First-principles data

At the r2SCAN meta-GGA level, BaLaCu2As2 in P-3m1 shows a copper 3d occupation number per atom of 9.7, a DOS-weighted average of E − E_F over occupied Cu 3d states of -3.50 eV, an arsenic 4s occupation number per atom of 1.6, a DOS-weighted average of E − E_F over occupied As 4s states of -11.31 eV, an arsenic 4p occupation number per atom of 4.3 and a DOS-weighted average of E − E_F over occupied As 4p states of -3.28 eV.

At the r2SCAN meta-GGA level, Cs3Tl(SeO4)2 in P-3m1 shows a cesium 5p occupation number per atom of 5.9, a band center ε_5p − E_VBM of occupied Cs states of -6.11 eV, a thallium 6s occupation number per atom of 1.8, a band center ε_6s − E_VBM of occupied Tl states of -2.22 eV, a thallium 6p occupation number per atom of 0.5 and a band center ε_6p − E_VBM of occupied Tl states of -4.20 eV.

According to r2SCAN+U, FeGa2TeO8 in Cmmm has a tellurium 5s occupation number per atom of 0.7, a DOS-weighted average of E − E_F over occupied Te 5s states of -9.89 eV, a tellurium 5p occupation number per atom of 1.2, a DOS-weighted average of E − E_F over occupied Te 5p states of -5.77 eV, an oxygen 2p occupation number per atom of 5.0 and a DOS-weighted average of E − E_F over occupied O 2p states of -2.74 eV.

At the r2SCAN+rVV10 level, C8H18N2O9 in P2/c shows a carbon 2p occupation number per atom of 2.4, a band center ε_2p − E_VBM of occupied C states of -4.99 eV, a hydrogen 1s occupation number per atom of 0.5, a band center ε_1s − E_VBM of occupied H states of -5.62 eV, an oxygen 2p occupation number per atom of 4.7 and a band center ε_2p − E_VBM of occupied O states of -2.96 eV.

At the r2SCAN meta-GGA level, Hf3Au2In3 in P-62m shows an indium 5p occupation number per atom of 2.3 and a DOS-weighted average of E − E_F over occupied In 5p states of -3.21 eV.

At the r2SCAN meta-GGA level, HfMnPt6 in P4/mmm shows a hafnium 5d occupation number per atom of 2.9, a DOS-weighted average of E − E_F over occupied Hf 5d states of -3.80 eV, a manganese 3d occupation number per atom of 5.4, a DOS-weighted average of E − E_F over occupied Mn 3d states of -2.88 eV, a platinum 5d occupation number per atom of 9.0 and a DOS-weighted average of E − E_F over occupied Pt 5d states of -3.50 eV.

At the r2SCAN meta-GGA level, Ag2Se2O7 in C2/m shows a silver 4d occupation number per atom of 9.9, a band center ε_4d − E_VBM of occupied Ag states of -1.30 eV, a selenium 4p occupation number per atom of 1.4, a band center ε_4p − E_VBM of occupied Se states of -6.73 eV, an oxygen 2p occupation number per atom of 4.8 and a band center ε_2p − E_VBM of occupied O states of -3.95 eV.

At the r2SCAN meta-GGA level, TaRuSb in F-43m shows an antimony 5p occupation number per atom of 3.5 and a band center ε_5p − E_VBM of occupied Sb states of -3.68 eV.

According to r2SCAN meta-GGA, Cs2AgGa3F12 in R-3m has a gallium 4p occupation number per atom of 0.6, a band center ε_4p − E_VBM of occupied Ga states of -5.78 eV, a fluorine 2p occupation number per atom of 5.6 and a band center ε_2p − E_VBM of occupied F states of -4.11 eV.

According to r2SCAN meta-GGA, Yb2CuGe6 in Amm2 has an ytterbium 5d occupation number per atom of 2.1, a DOS-weighted average of E − E_F over occupied Yb 5d states of -3.96 eV, an ytterbium 4f occupation number per atom of 13.7, a DOS-weighted average of E − E_F over occupied Yb 4f states of -0.35 eV, a copper 3d occupation number per atom of 9.7 and a DOS-weighted average of E − E_F over occupied Cu 3d states of -4.15 eV.

At the r2SCAN meta-GGA level, Sc2Zr3 in R-3m shows a scandium 3d occupation number per atom of 1.8, a DOS-weighted average of E − E_F over occupied Sc 3d states of -1.00 eV, a zirconium 4d occupation number per atom of 3.2 and a DOS-weighted average of E − E_F over occupied Zr 4d states of -1.30 eV.

At the r2SCAN meta-GGA level, CeHSe in P63/mmc shows a cerium 5d occupation number per atom of 1.9, a cerium 4f occupation number per atom of 1.2, a band center ε_4f − E_VBM of occupied Ce states of -0.44 eV, a hydrogen 1s occupation number per atom of 1.1, a band center ε_1s − E_VBM of occupied H states of -3.59 eV and a selenium 4p occupation number per atom of 4.5.

According to r2SCAN meta-GGA, HfTiSb in Pnma has an antimony 5p occupation number per atom of 3.7 and a DOS-weighted average of E − E_F over occupied Sb 5p states of -4.08 eV.

At the r2SCAN meta-GGA level, SrPtSi in P213 shows a platinum 5d occupation number per atom of 9.1, a DOS-weighted average of E − E_F over occupied Pt 5d states of -3.89 eV, a silicon 3p occupation number per atom of 3.3 and a DOS-weighted average of E − E_F over occupied Si 3p states of -3.07 eV.

At the r2SCAN meta-GGA level, Ta3NbW in C2/m shows a tantalum 5d occupation number per atom of 4.0, a DOS-weighted average of E − E_F over occupied Ta 5d states of -1.84 eV, a niobium 4d occupation number per atom of 4.4, a DOS-weighted average of E − E_F over occupied Nb 4d states of -1.73 eV, a tungsten 5d occupation number per atom of 5.0 and a DOS-weighted average of E − E_F over occupied W 5d states of -2.00 eV.

At the r2SCAN meta-GGA level, HfPd8Sn2 in C2/m shows a tin 5p occupation number per atom of 2.6 and a DOS-weighted average of E − E_F over occupied Sn 5p states of -3.85 eV.

At the r2SCAN meta-GGA level, Y2SiB3 in Fmmm shows an yttrium 4d occupation number per atom of 2.1, a DOS-weighted average of E − E_F over occupied Y 4d states of -2.75 eV, a silicon 3p occupation number per atom of 2.6, a DOS-weighted average of E − E_F over occupied Si 3p states of -3.72 eV, a boron 2p occupation number per atom of 2.5 and a DOS-weighted average of E − E_F over occupied B 2p states of -3.65 eV.

At the r2SCAN+U level, Sr7CaCo3Fe5O24 in Cm shows a cobalt 3d occupation number per atom of 6.8, a DOS-weighted average of E − E_F over occupied Co 3d states of -5.09 eV, an iron 3d occupation number per atom of 5.6, a DOS-weighted average of E − E_F over occupied Fe 3d states of -5.90 eV, an oxygen 2p occupation number per atom of 5.1 and a DOS-weighted average of E − E_F over occupied O 2p states of -2.62 eV.

At the r2SCAN+rVV10 level, AgBiSnS3 in P21/m shows a silver 4d occupation number per atom of 9.8, a band center ε_4d − E_VBM of occupied Ag states of -3.90 eV, a bismuth 6s occupation number per atom of 2.0, a band center ε_6s − E_VBM of occupied Bi states of -10.38 eV, a bismuth 6p occupation number per atom of 2.2 and a tin 5s occupation number per atom of 1.9.

At the r2SCAN meta-GGA level, Hf8Si in I4/mmm shows a hafnium 5d occupation number per atom of 3.1, a DOS-weighted average of E − E_F over occupied Hf 5d states of -1.70 eV, a silicon 3p occupation number per atom of 3.1 and a DOS-weighted average of E − E_F over occupied Si 3p states of -3.22 eV.

According to r2SCAN meta-GGA, Y6Si2Bi in Immm has an yttrium 4d occupation number per atom of 2.1, a DOS-weighted average of E − E_F over occupied Y 4d states of -1.63 eV, a silicon 3p occupation number per atom of 3.1, a DOS-weighted average of E − E_F over occupied Si 3p states of -2.71 eV, a bismuth 6s occupation number per atom of 1.6 and a DOS-weighted average of E − E_F over occupied Bi 6s states of -11.56 eV.

At the r2SCAN+rVV10 level, RbGaThBr6 in P-31c shows a thorium 5f occupation number per atom of 0.6, a band center ε_5f − E_VBM of occupied Th states of -1.64 eV, a bromine 4p occupation number per atom of 5.3 and a band center ε_4p − E_VBM of occupied Br states of -1.96 eV.

According to r2SCAN+U, Sr2ZnNi2(PO4)4 in P1 has a zinc 3d occupation number per atom of 9.9, a band center ε_3d − E_VBM of occupied Zn states of -4.43 eV, a nickel 3d occupation number per atom of 8.1, a band center ε_3d − E_VBM of occupied Ni states of -3.15 eV, a phosphorus 3p occupation number per atom of 1.0 and a band center ε_3p − E_VBM of occupied P states of -5.14 eV.

According to r2SCAN meta-GGA, LaNiRhB2C in I-4m2 has a rhodium 4d occupation number per atom of 8.2, a DOS-weighted average of E − E_F over occupied Rh 4d states of -3.15 eV, a boron 2p occupation number per atom of 2.4, a DOS-weighted average of E − E_F over occupied B 2p states of -4.53 eV, a carbon 2p occupation number per atom of 3.3 and a DOS-weighted average of E − E_F over occupied C 2p states of -4.39 eV.

At the r2SCAN meta-GGA level, V3As2 in C2/m shows a vanadium 3d occupation number per atom of 4.0, a DOS-weighted average of E − E_F over occupied V 3d states of -1.91 eV, an arsenic 4s occupation number per atom of 1.6, a DOS-weighted average of E − E_F over occupied As 4s states of -12.00 eV, an arsenic 4p occupation number per atom of 3.9 and a DOS-weighted average of E − E_F over occupied As 4p states of -4.17 eV.

According to r2SCAN meta-GGA, AcTiO3Cl in C2/m has an actinium 6d occupation number per atom of 1.1, a band center ε_6d − E_VBM of occupied Ac states of -2.37 eV, an actinium 5f occupation number per atom of 0.4, a band center ε_5f − E_VBM of occupied Ac states of -1.75 eV, a titanium 3d occupation number per atom of 1.9 and a band center ε_3d − E_VBM of occupied Ti states of -2.55 eV.

At the r2SCAN meta-GGA level, Ti4CoRh3 in P4/mmm shows a titanium 3d occupation number per atom of 2.8, a DOS-weighted average of E − E_F over occupied Ti 3d states of -2.60 eV, a cobalt 3d occupation number per atom of 7.8, a DOS-weighted average of E − E_F over occupied Co 3d states of -2.77 eV, a rhodium 4d occupation number per atom of 8.3 and a DOS-weighted average of E − E_F over occupied Rh 4d states of -3.55 eV.

According to r2SCAN meta-GGA, Ge5Se4S in C2/m has a germanium 4s occupation number per atom of 1.9, a DOS-weighted average of E − E_F over occupied Ge 4s states of -7.77 eV, a germanium 4p occupation number per atom of 1.9, a selenium 4p occupation number per atom of 4.3, a DOS-weighted average of E − E_F over occupied Se 4p states of -4.00 eV and a sulfur 3p occupation number per atom of 4.5.

At the r2SCAN meta-GGA level, Cs2Mo3O9(TeO3) in P63 shows a tellurium 5p occupation number per atom of 1.9, a band center ε_5p − E_VBM of occupied Te states of -3.45 eV, an oxygen 2p occupation number per atom of 4.8 and a band center ε_2p − E_VBM of occupied O states of -2.19 eV.

At the r2SCAN meta-GGA level, Y2PtIn3 in Pmm2 shows an indium 5p occupation number per atom of 2.3 and a DOS-weighted average of E − E_F over occupied In 5p states of -2.87 eV.

At the r2SCAN meta-GGA level, SrAuIn in P-6m2 shows a gold 5d occupation number per atom of 9.7, a DOS-weighted average of E − E_F over occupied Au 5d states of -4.48 eV, an indium 5s occupation number per atom of 1.6, a DOS-weighted average of E − E_F over occupied In 5s states of -5.41 eV, an indium 5p occupation number per atom of 2.7 and a DOS-weighted average of E − E_F over occupied In 5p states of -1.86 eV.

According to r2SCAN meta-GGA, LiLa3SiS7 in P63 has a lanthanum 5d occupation number per atom of 1.7, a lanthanum 4f occupation number per atom of 0.2, a band center ε_4f − E_VBM of occupied La states of -1.35 eV, a silicon 3p occupation number per atom of 2.2, a sulfur 3p occupation number per atom of 4.8 and a band center ε_3p − E_VBM of occupied S states of -1.99 eV.